Calculated properties

At the WC level, MoN6W5 [#156] (-1% biaxial strain in the (0001) plane) shows a density of states within about 0.4 eV of the Fermi energy of 0.657 states/eV per atom.

At the DFT-PBEsol level, Al2CoCu2Nb [#51] (+2% uniaxial strain along [010]) shows a density of states within about 0.4 eV of the Fermi energy of 0.584 states/eV per atom, an energy relative to the unstrained structure of 1.195 meV/atom and a σ_uniaxial (tensile > 0) of 1.510 GPa.

According to rVV10, ZrTeSe [P-3m1] (on the lattice of PdTeSe) has a density of states within about 0.4 eV of the Fermi energy of 0.378 states/eV per atom, a G_Hill of 22.91 GPa, a VRH Young's modulus of 63.05 GPa, an elastic stiffness constant C11 of 128.2 GPa, an elastic stiffness constant C12 of 70.23 GPa and an elastic stiffness constant C13 of 125.0 GPa.

At the r²SCAN+rVV10 level, La3Ag2NiGa2Sn [Ima2] shows a density of states within about 0.4 eV of the Fermi energy of 0.611 states/eV per atom and an energy per atom referenced to the Amm2 atomic arrangement of 2.997 meV/atom.

At the r²SCAN+rVV10 level, WTiMo2Te8 [Imm2] shows a density of states within about 0.4 eV of the Fermi energy of 0.394 states/eV per atom.

According to AM05, Mo2NbTa3 [#139] (+0.5% biaxial strain in the (001) plane) has a density of states within about 0.4 eV of the Fermi energy of 1.012 states/eV per atom.

At the hybrid DFT (HSE06) level, Ba2Nb5O9 [#123] (+3% biaxial strain in the (001) plane) shows a density of states within about 0.4 eV of the Fermi energy of 0.129 states/eV per atom, an energy relative to the unstrained structure of 30.60 meV/atom and an average of the two in-plane principal stresses (tension taken as positive) of 11.62 GPa.

According to HISS, AlC2Cr2Ti [#194] (-2% uniaxial strain along [0001]) has a density of states within about 0.4 eV of the Fermi energy of 0.189 states/eV per atom, a spin polarization P close to the Fermi level of -10.34 % and a largest atomic spin magnetic moment of 2.291 μ_B.